Crystal, Symmetry, Method, Formation energy from the elements [eV atom⁻¹]
Ba3Ca4O7, #71, DFT (r2SCAN), -2.87